Computed values

According to r2SCAN, Sn2ZrSiGe4 (Pm) has an average nearest-neighbor distance at the 4-coordinate Zr site of 2.648 Å. At the LDA level, MgZnAl4O8 (F-43m) shows an electron effective mass m* of 0.37 m_e.